First-principles data

YAG garnet, interstitial Ar atom / r²SCAN (remark: the guest may have taken a host atom's site; this charge state isn't settled) / d_min(Ar–Al), q = +3: 2.52 Å